Computed values

Q: What does RPBE//r2SCAN+rVV10 give for the etch step (*Si)2SiF2 + HCl(g) → (*Si)SiClF2 + *SiH (HCl breaking the Si-Si back bond; once the site has reacted with 1 F2) on Si(111), with one F on each top Si atom (1.15 nm² cell) (remark: not checked against measurements; an adsorbed atom starts beneath the surface)?
A: The energy of adsorption before reaction (negative = favourable) is 0.06 eV.